First-principles data

N occupying an interstitial site at the CsCl-type NiAl Σ5 (210)/[001] symmetric tilt grain boundary, solute coverage of 1.36 nm⁻² by r²SCAN (remark: not checked against measurements) -> segregation energy at the most favourable site relative to the corresponding bulk NiAl site, negative if bound -1.76 eV